Calculated properties

According to r2SCAN, Sc8C3ON3 (No. 166) has a (ρλ)_max (worst transport axis) of 27.6 ×10⁻¹⁶ Ω m².
At the r2SCAN level, Sr3CuIn3 (No. 12) shows a (ρλ)_max (worst transport axis) of 71.2 ×10⁻¹⁶ Ω m².
At the r2SCAN level, CoNi2Pd (No. 160) shows a (ρλ)_max (worst transport axis) of 12.7 ×10⁻¹⁶ Ω m² and a transport spin polarization of 34 %.
According to r2SCAN, Ti3In2Ga (No. 65) has a (ρλ)_max (worst transport axis) of 50.9 ×10⁻¹⁶ Ω m².
According to r2SCAN, Y2PdAg6 (No. 12) has a (ρλ)_max (worst transport axis) of 18.3 ×10⁻¹⁶ Ω m².
According to r2SCAN, ErZnIn (No. 194) has a (ρλ)_max (worst transport axis) of 18.5 ×10⁻¹⁶ Ω m².
According to r2SCAN, AuInSn (No. 62) has a (ρλ)_max (worst transport axis) of 16.3 ×10⁻¹⁶ Ω m².
According to r2SCAN, LaNiCu11 (No. 12) has a (ρλ)_max (worst transport axis) of 21.2 ×10⁻¹⁶ Ω m².
According to r2SCAN, K2Hg7 (No. 164) has a (ρλ)_max (worst transport axis) of 24.6 ×10⁻¹⁶ Ω m².
According to r2SCAN, Y3MgAl2 (P-3m1) has a (ρλ)_max (worst transport axis) of 27.7 ×10⁻¹⁶ Ω m².
At the r2SCAN level, Hf2PdZn16 (No. 160) shows a (ρλ)_max (worst transport axis) of 19.3 ×10⁻¹⁶ Ω m².
According to r2SCAN, CaAgAu (No. 44) has a (ρλ)_max (worst transport axis) of 22.1 ×10⁻¹⁶ Ω m².
At the r2SCAN level, YZr2Al2 (No. 127) shows a (ρλ)_max (worst transport axis) of 26.2 ×10⁻¹⁶ Ω m².
At the r2SCAN level, Ca2RuCu3Ga4 (No. 115) shows a (ρλ)_max (worst transport axis) of 28.9 ×10⁻¹⁶ Ω m².
At the r2SCAN level, Pd2Ag2Ga7 (No. 12) shows a (ρλ)_max (worst transport axis) of 18.8 ×10⁻¹⁶ Ω m².
At the r2SCAN level, Sc3Au2Sn3 (No. 189) shows a (ρλ)_max (worst transport axis) of 20.2 ×10⁻¹⁶ Ω m².